Simulation summary

When rhombohedral In4AuSb5 in R-3m is calculated with r2SCAN+rVV10+SOC (remark: doubtful), the density of states within about 0.2 eV of the Fermi level is 0.475 states/eV per atom.

We ran r²SCAN on orthorhombic Pb2Hg3SeTe4 in Immm and found that its density of states within about 0.2 eV of the Fermi level is 0.346 states/eV per atom.

When hexagonal ScHfN in P-6m2 (at 10 GPa) is calculated with OFR2, the density of states within about 0.2 eV of the Fermi level is 0.343 states/eV per atom.

We ran LDA on monoclinic PdCoNiAuIn6 in Pm (+3% biaxial strain in the (001) plane, other dimensions held) and found that its density of states within about 0.2 eV of the Fermi level is 0.396 states/eV per atom.

We ran rSCAN on A15 Nb3Si in Pm-3n (+2.4% uniaxial strain along [001]) and found that its density of states within about 0.2 eV of the Fermi level is 1.124 states/eV per atom.

When orthorhombic Co3Cu5 in Pmm2 is calculated with r²SCAN, the density of states within about 0.2 eV of the Fermi level is 0.559 states/eV per atom, the spin polarisation near the Fermi level is -46.50 % and the largest spin moment on one atom is 1.923 μB.

When monoclinic Ru2CuAl6 in C2/m is calculated with r²SCAN, the density of states within about 0.2 eV of the Fermi level is 0.188 states/eV per atom.

When IrSn4 in Ccce (-2% uniaxial strain along [001]) is calculated with vdW-DF2 (remark: doubtful), the density of states within about 0.2 eV of the Fermi level is 0.379 states/eV per atom.